First-principles data

first transition state in the aqueous cleavage of the Si-Si bond of SiH2-Si on an edge of a ten-atom cage cut from silicon and capped with H, as on a (100) face (a cluster model of silicon) by F⁻ with NH4⁺, 3 further explicit waters, etchant at 1 mol/L, its parts already together, associative path; at this point: Si-F forms; ωB97M-V/SMD//B3LYP-D4; Wiberg bond index (WBI) for the Si-Si bond to the departing group: 0.97; IAO charge on the central Si atom: 0.45 e; leaving-silicon IAO charge: 0.02 e; Wiberg index of the developing Si···F bond: 0.18
second transition state in the aqueous cleavage of the Si-Si bond of SiF2-Si on an edge of a ten-atom cage cut from silicon and capped with H, as on a (100) face (a cluster model of silicon) by OH⁻ with N(CH3)4⁺, 3 further explicit waters, etchant at 1 mol/L, its parts already together, associative path; at this point: Si-Si breaks; ωB97M-V/SMD//B3LYP-D4; Wiberg bond index (WBI) for the Si-Si bond to the departing group: 0.10; IAO charge on the central Si atom: 1.61 e; leaving-silicon IAO charge: -0.43 e
first intermediate in the aqueous oxidation of the Si-Si bond of SiH(OH)2-SiH3 (a cluster model of silicon) by peracetic acid with HF, 3 further explicit waters, etchant at 1 mol/L, its parts already together, multistep oxidation; at this point: adduct; ωB97M-V/SMD//B3LYP-D4; Wiberg bond index (WBI) for the Si-Si bond to the departing group: 0.88; IAO charge on the central Si atom: 1.21 e; leaving-silicon IAO charge: 0.31 e
the first intermediate in the aqueous oxidation of the Si-Si bond of Si(OH)3-Si(SiH3)(GeH3)2 (a cluster model of SiGe) by peracetic acid, 3 further explicit waters, etchant at 1 mol/L, multistep oxidation; at this point: adduct; ωB97M-V/SMD//B3LYP-D4; Wiberg bond index (WBI) for the Si-Si bond to the departing group: 0.79; IAO charge on the central Si atom: 1.55 e; leaving-silicon IAO charge: -0.16 e
the first transition state in the aqueous cleavage of the Si-Si bond of SiF3-SiH2OH (a cluster model of silicon) by OH⁻, 3 further explicit waters, etchant at 1 mol/L, associative path; at this point: Si-O forms and H transfer; ωB97M-V/SMD//B3LYP-D4; Wiberg bond index (WBI) for the Si-Si bond to the departing group: 0.86; IAO charge on the central Si atom: 1.57 e; leaving-silicon IAO charge: 0.77 e; Wiberg index of the developing Si···O bond: 0.38
second transition state in the aqueous cleavage of the Si-Si bond of Si(OH)2-Si on an edge of a ten-atom cage cut from silicon and capped with H, as on a (100) face (a cluster model of silicon) by OH⁻ with N(CH3)4⁺, 3 further explicit waters, etchant at 1 mol/L, its parts already together, associative path; at this point: Si-Si breaks; ωB97M-V/SMD//B3LYP-D4; Wiberg bond index (WBI) for the Si-Si bond to the departing group: 0.54; IAO charge on the central Si atom: 1.34 e; leaving-silicon IAO charge: -0.24 e
the first transition state in the aqueous cleavage of the Si-Si bond of Si(OH)3-SiH2F (a cluster model of silicon) by water, 3 further explicit waters, in pure water, associative path; at this point: Si-O forms; ωB97M-V/SMD//B3LYP-D4; Wiberg bond index (WBI) for the Si-Si bond to the departing group: 0.87; IAO charge on the central Si atom: 1.49 e; leaving-silicon IAO charge: 0.84 e; Wiberg index of the developing Si···O bond: 0.22
first transition state in the aqueous oxidation of the Si-Si bond of SiH3-SiH3 (a cluster model of silicon) by HO2⁻, no further explicit waters, etchant at 1 mol/L, multistep oxidation; at this point: Si-O forms; ωB97M-V/SMD//B3LYP-D4; Wiberg bond index (WBI) for the Si-Si bond to the departing group: 1.01; IAO charge on the central Si atom: 0.39 e; leaving-silicon IAO charge: 0.39 e
second intermediate in the aqueous cleavage of the Si-Si bond of SiF-Si at a corner of a ten-atom cage cut from silicon and capped with H, as on a (111) face (a cluster model of silicon) by water (helped by NH3), 3 further explicit waters, etchant at 1 mol/L, associative path; at this point: with the bond broken and a new group on the center; ωB97M-V/SMD//B3LYP-D4; Wiberg bond index (WBI) for the Si-Si bond to the departing group: 0.34; IAO charge on the central Si atom: 1.00 e; leaving-silicon IAO charge: -0.19 e; Wiberg bond index (WBI) for the new Si-O bond: 0.73
third transition state in the aqueous oxidation of the Si-Si bond of SiF3-SiH2SiH3 (a cluster model of silicon) by H2O2, 3 further explicit waters, etchant at 1 mol/L, multistep oxidation; at this point: Si-O forms, Si-Si breaks, O-O breaks and H transfer; ωB97M-V/SMD//B3LYP-D4; Wiberg bond index (WBI) for the Si-Si bond to the departing group: 0.68; IAO charge on the central Si atom: 1.75 e; leaving-silicon IAO charge: 0.13 e
the second transition state in the aqueous oxidation of the Si-Si bond of SiH3-SiH3 (a cluster model of silicon) by HO2⁻, 2 further explicit waters, etchant at 1 mol/L, multistep oxidation; at this point: Si-O forms, Si-Si breaks and O-O breaks; ωB97M-V/SMD//B3LYP-D4; Wiberg bond index (WBI) for the Si-Si bond to the departing group: 0.70; IAO charge on the central Si atom: 0.32 e; leaving-silicon IAO charge: 0.66 e; Wiberg index of the developing Si···O bond: 0.19
first-formed intermediate of Si-Si bond scission in Si(SiH₃)(OH)₂-SiH₃ (cluster model of silicon) by HF₂⁻ in aqueous solution, 2 further explicit waters, etchant at 1 mol/L, associative path; at this point: adduct; ωB97M-V/SMD//B3LYP-D4; Wiberg bond index (WBI) for the Si-Si bond to the departing group: 0.91; IAO charge on the central Si atom: 1.14 e; leaving-silicon IAO charge: 0.30 e; Wiberg bond index (WBI) for the new Si-F bond: 0.40